Computed values

## tantalum nitride (TaN) [P-62m], interstitial boron, B on the N site with the host atom pushed off it, p(B2H6) = p(H2) = 1 bar, assuming no compound formation
r2SCAN+rVV10 on rescaled r2SCAN geometries results
remark: not checked against measurements
base-10 logarithm of the solid solubility of boron at 100 °C in atoms per matrix atom: -38.8
base-10 logarithm of the solid solubility of boron at 400 °C in atoms per matrix atom: -19.1
base-10 logarithm of the solid solubility of boron at 800 °C in atoms per matrix atom: -9.8